DFT results

We ran PBEsol on the point defect Te(Sb) (site 3 of 3) in ordered InAs₀.₃₇₅Sb₀.₆₂₅ [P1̄] (10% Te doping) and found that its electronic DOS in a window of about ±0.4 eV centered on the Fermi energy is 0.517 states/eV per atom.